Computed values

crystal & space group & case & method & result \\
\hline
AlBN$_{2}$ & P-4m2, no. 115 & -1% biaxial strain in the (001) plane & DFT-PBEsol & lowest ω$_{opt}$(Γ) (< 0 if imaginary) 225.0 1/cm; isotropic average of the lattice thermal conductivity tensor at room temperature 143.0 W/(m·K); lattice thermal conductivity perpendicular to the c axis at room temperature 166.8 W/(m·K); lattice thermal conductivity parallel to c (300 K) 95.29 W/(m·K); direction-averaged lattice contribution to the thermal conductivity at room temperature with every element isotopically pure 146.6 W/(m·K) \\
B20 CoSi & P213 & +2.4% uniaxial strain along [110], other dimensions held & DFT-PBEsol & lowest ω$_{opt}$(Γ) (< 0 if imaginary) 184.1 1/cm \\
SnZrSi$_{2}$O$_{7}$ & C2, no. 5 & - & DFT-PBEsol & lowest ω$_{opt}$(Γ) (< 0 if imaginary) 47.71 1/cm; average electronic part of the relative permittivity 4.236; direction-averaged n(0) 2.058 \\
SrIn2O4 & Pnma & - & DFT-HSE06 & lowest ω$_{opt}$(Γ) (< 0 if imaginary) 69.27 1/cm \\